Simulation summary

Formula; Symmetry; Case; Method; Remark; CBM effective mass [m_e]
BiSbSe2Te; P2/m, No. 10; isolated sheet, 2-layer-thick film; PBE+D3(BJ); -; 0.09
Al3Ga3As4Sb2; Cm; -; WC; -; 0.06
Al2ScYO6; R3, No. 146; -; GGA-PBEsol; -; 0.75
Al4As3Sb; R3m, No. 160; -; GGA-PBE; -; 0.10
NbTaO5; Pmc2_1, No. 26; -; GGA-PBE; doubtful; 0.77
Bi4Sb4S6Te3Se3; Pm; -; PBE+D3; doubtful: the gap is so narrow that the bands may be inverted; 0.20
Lu6TaNbO14; C2/m; -; GGA-PBE; doubtful; 2.15
Sn2ZrHfO8; P-1, No. 2; -; optB88-vdW; -; 0.42